Calculated properties

At the r2SCAN level, an O atom (bonded to 4 In; 3.03 Å from the defect) at interstitial H (charge -1; as a hydroxyl; nearest metals Ga at 2.4 Å, In at 2.5 Å, In at 2.6 Å, In at 2.6 Å and In at 2.9 Å) in amorphous In-Ga oxide (In:Ga = 2:1) (remark: such values missed their lab check; a learned potential made the glass; it may ionize in a larger cell; metals trap two of the electrons, and in HSE06 such forms are almost never as stable as charge +1) shows a ¹⁷O quadrupole coupling constant (C_Q) of 1.78 MHz and a quadrupolar asymmetry of 0.67. At the HSE06 on r2SCAN geometries level, an O atom (bonded to 3 Ga at 1.83 to 1.96 Å) in amorphous gallium-zinc oxide (2:1 Ga:Zn) (defect-free, quenched sample 7) (remark: such values missed their lab check; a learned potential made the glass) shows a ¹⁷O quadrupole coupling constant (C_Q) of 4.07 MHz. At the r2SCAN level, an O atom (bonded to 1 In, 1 Ga and 1 Zn at 1.82 to 2.06 Å) (the 2nd highest in coupling of 3 such) in amorphous 1:3:6 indium-gallium-zinc oxide (defect-free, quenched sample 7) (remark: such values missed their lab check; a learned potential made the glass) shows a ¹⁷O quadrupole coupling constant (C_Q) of 5.41 MHz and a quadrupolar asymmetry of 0.21. According to LAK on r2SCAN geometries, an O atom (bonded to 3 In and 1 Ga; to 2 In and 1 Ga without the defect; 2.95 Å from the defect) at an O vacancy holding one H (charge -1; as H on metal; the missing O was bonded to 3 In and 1 Ga; nearest metals Ga at 1.7 Å, In at 1.9 Å, In at 2.4 Å, In at 2.5 Å and In at 3.6 Å) in amorphous indium-gallium oxide (3:1 In:Ga) (remark: such values missed their lab check; a learned potential made the glass; it may ionize in a larger cell; metals trap two of the electrons, and in HSE06 such forms are almost never as stable as charge +1; the sign means little, as η is near 1) has a ¹⁷O quadrupole coupling constant (C_Q) of -3.60 MHz. According to HSE06 on r2SCAN geometries, an O atom (bonded to 3 In and 1 Zn; 3.21 Å from the defect) at an O vacancy with one H 2.1 Å away (charge -1; as H on metal; the missing O was bonded to 3 In; the metals nearest to the vacant site are In at 1.7 Å, In at 1.8 Å, In at 2.2 Å, In at 3.6 Å and In at 3.9 Å) in amorphous indium-zinc oxide (5:1 In:Zn) (remark: such values missed their lab check; a learned potential made the glass; the structure isn't a minimum in HSE06; metals trap two of the electrons, and in HSE06 such forms are almost never as stable as charge +1) has a ¹⁷O quadrupole coupling constant (C_Q) of 1.88 MHz. According to r2SCAN, an O atom (bonded to 3 In and 1 Zn; 2.89 Å from the defect) at an O vacancy holding one H (charge -1; as H on metal; the missing O was bonded to 1 In and 2 Ga; nearest metals Ga at 1.6 Å, In at 1.7 Å, Ga at 2.1 Å, In at 3.5 Å and In at 3.6 Å) in amorphous 4:1:1 indium-gallium-zinc oxide (remark: such values missed their lab check; a learned potential made the glass; it may ionize in a larger cell; metals trap two of the electrons, and in HSE06 such forms are almost never as stable as charge +1) has a ¹⁷O quadrupole coupling constant (C_Q) of -2.12 MHz and a quadrupolar asymmetry of 0.58. At the r2SCAN level, an O atom (bonded to 3 Ga; 2.84 Å from the defect) at interstitial H (charge -1; as H on metal; nearest metals Ga at 1.7 Å, Ga at 1.8 Å, Ga at 2.6 Å, Ga at 2.9 Å and Ga at 3.2 Å) in amorphous Ga2O3 (remark: such values missed their lab check; a learned potential made the glass; usually not the lowest form at this charge) shows a ¹⁷O quadrupole coupling constant (C_Q) of 5.18 MHz and a quadrupolar asymmetry of 0.57. At the HSE06 on r2SCAN geometries level, an O atom (bonded to 1 In and 3 Zn; 3.97 Å from the defect) at an O vacancy holding one H (charge -1; as H on metal; the missing O was bonded to 2 In and 1 Zn; nearest metals In at 1.7 Å, Zn at 1.8 Å, In at 2.6 Å, Zn at 2.8 Å and In at 3.0 Å) in amorphous indium-zinc oxide (1:5 In:Zn) (remark: such values missed their lab check; a learned potential made the glass; it may ionize in a larger cell; metals trap two of the electrons, and in HSE06 such forms are almost never as stable as charge +1) shows a ¹⁷O quadrupole coupling constant (C_Q) of 2.59 MHz.